Simulation summary

diffusion of the interstitial H along the (011) twin boundary in MnP-type NiSi by r²SCAN (remark: not checked against measurements) => defect formation energy at the boundary minus that of the same defect in bulk NiSi -0.12 eV